Simulation summary

Compound  Case  Method  Remark  Potential energy of interaction with the atoms 2 Å apart [eV]  Potential energy of interaction with the atoms 2.2 Å apart [eV]  Potential energy of interaction with the atoms 2.4 Å apart [eV]
gallium–zirconium neutral-atom pair in isolation  lowest state found, E(AB) − E(A) − E(B)  scalar-relativistic MP2  not checked against measurements  1.109  -0.754  -1.429